First-principles data

Crystal & Space group & System & Theory & Result \\
\hline
La3RhPt8 & R-3m & - & r²SCAN & resistivity–mean free path product along the worst axis 30.3 ×10⁻¹⁶ Ω m² \\
CaZrSb & P4/nmm, No. 129 & recoil-free γ-ray resonance absorption by antimony-121 & r²SCAN+rVV10 & chemical isomer shift of antimony with respect to InSb 1.98 mm/s; Sb quadrupole coupling constant -0.35 mm/s; electric field gradient (EFG) V$_{zz}$ at antimony nuclei 0.79 ×10²¹ V/m²; η of the EFG at Sb 0.00 \\
SrPO$_{3}$F & P2$_{1}$/c, No. 14 & - & HSE06 & calculated energy gap 7.43 eV \\
SrLa$_{2}$GeN & P4/mmm, No. 123 & - & r²SCAN+rVV10 & plasma energy 3.40 eV; RMS Fermi velocity 5.14 ×10⁵ m/s; product of electrical resistivity ρ and carrier mean free path λ 22.1 ×10⁻¹⁶ Ω m²; minimum plasma frequency 3.07 eV; highest plasma frequency ω$_{p}$ in any direction 3.56 eV; resistivity–mean free path product along the best axis 20.2 ×10⁻¹⁶ Ω m² \\